Calculated properties

When Bi migration by the vacancy mechanism in TiSi2 in Cmcm (on Si's site, paired with a vacancy of Si, axes a < c < b) is calculated with optB86b-vdW on r2SCAN geometries (remark: not checked against measurements), the solute–vacancy binding energy (positive = attractive) is 1.00 eV.
We ran RPBE on r2SCAN geometries on rhodium diffusion by exchange with a vacancy in Ru2Al3 in No. 139 (starting from an Rh_Al–V_Al pair, whose minimum-energy arrangement puts Rh on the Ru sublattice) (remark: not checked against measurements; the host rearranges differently round the pair and the lone vacancy) and found that its solute–vacancy binding energy (positive = attractive) is 0.70 eV.